DFT results

We ran rev-vdW-DF2 on an ordered monolayer of the thiol C6H6S (R-SH → RS* + H*, R = phenyl, H* on a surface anion) on bare β-Ga2O3(010) (remark: this kind of calculation missed its lab check) and found that its energetically most favorable coverage on a per-molecule basis (out of 1.46, 2.91 and 4.37) is 1.46 molecules/nm².
We ran TASK on V_O with added N near the a-Al2O3/a-InGaZn4O7 interface (within non-crystalline InGaZn4O7, 6.4 Å from interface no. 1) (remark: one site in one model; one charge is only metastable; the glass itself may hold the carrier; includes a wider rearrangement of the stack; the same calculation in HSE06 missed its lab check) and found that its thermodynamic charge-state transition energy (+4/+3) measured from the valence band top of amorphous InGaZn4O7 is -0.53 eV.
We ran rev-vdW-DF2 on the reaction Ru(hfac)2(CO)2* + O* → Ru(hfac)2(CO)* + CO2* on Ru(0001) precovered with 5.0 O per nm² (1.59 nm² cell, hfac: hexafluoroacetylacetonate) (remark: the barrier may be too high, as the path starts above the reactants' lowest state; a lower path, on which other bonds change too, may exist) and found that its length of the breaking Ru-C bond in the transition state is 2.09 angstrom, its C-O bond length in the transition state (forming bond) is 1.69 angstrom, its transition-state imaginary-mode wavenumber with immobile slab atoms, sign dropped is 395 cm^-1, its net charge on the adsorbate at the saddle point (Bader partitioning) is -1.86 e and its ΔZPE‡ (forward) is -0.03 eV.
When a surface Zn atom (bonded to 2 O and 2 F, and to F of the adsorbate; 2.7 Å below the adsorbate-free surface's top heavy atom) beside reacted HF (split into F (on Zn) and H (on O)) on fluorinated hexagonal (wurtzite) ZnO(10-10) with a surface F density of 11.9 nm⁻² (surface coverage 0.75 nm⁻²) is calculated with r²SCAN+rVV10 (remark: the surface is metastable, as it has a lower form; other products may be lower), the minimum bond distance r_min(Zn–O) is 1.96 angstrom, the longest Zn-O bond distance is 2.00 angstrom, the minimum bond distance r_min(Zn–F) is 2.03 angstrom, the longest Zn-F bond distance is 2.05 angstrom and the surface–adsorbate Zn–F bond length is 1.98 angstrom.
We ran PBEsol on r²SCAN geometries on Ni at the N position (Ni(N)) in N3Nb4 (space group I4/mmm) (lowest of the nonequivalent sites, elemental-reference or zero-vacancy-energy bounds for the rich limits, equilibrium with other compounds disregarded) (remark: not checked against measurements) and found that its heat of solution of bulk nickel at the Nb-rich limit is 2.33 eV and its heat of solution of bulk nickel at the N-rich limit is 5.04 eV.
We ran r²SCAN+rVV10//rev-vdW-DF2 on AlH3(N(CH3)3) adsorbed on Al/Ir-terminated IrAl(110) precovered with 3.9 Al per nm² (slab cell with a surface area of 1.02 nm²) (remark: the same calculation in rev-vdW-DF2 missed its lab check on clean surfaces; the surface itself rearranges; it may split as it lands) and found that its ΔE_ads relative to the clean surface (positive = weaker adsorption) is 1.92 eV.
When Y on Al's site next to Zr on Al's site in wurtzite AlN (space group P63mc) (charge 0, spin 1/2, about Cs symmetry, nucleus: Al with 4 N at 1.84 to 1.90 Å, 5.59 Å from the atom with the most spin, mean of 2 alike) is calculated with hybrid DFT (HSE06) (remark: rough, as it's sensitive to the k-mesh; the isotropic part lacks core polarization), the smallest-magnitude principal value of the ²⁷Al hyperfine tensor is 3.71 MHz, the intermediate-magnitude principal value of the ²⁷Al hyperfine tensor is 3.79 MHz and the aluminum-27 A-tensor principal value with the largest magnitude is 4.49 MHz.
We ran transition-state theory on r²SCAN+rVV10 on the etch step (*O)2SiF2 + Cl(g) → (*O)SiClF2 + *O• (Cl• breaking the Si-O back bond, from the Si side; once the site has reacted with 1 HF) on low-cristobalite SiO2(101) with 4.9 F per nm² (1.63 nm² slab cell) (remark: this method missed its lab check on barriers; semilocal DFT tends to lower or remove radicals' barriers; without the halogen atom's spin-orbit coupling) and found that its common logarithm of the reaction frequency per free site in s⁻¹ at 25 °C, gas supplied at 1 Torr is -15.9, its common logarithm of the reaction frequency per free site in s⁻¹ at 250 °C, gas supplied at 1 Torr is -7.2 and its common logarithm of the reaction frequency per free site in s⁻¹ at 600 °C, gas supplied at 1 Torr is -2.4.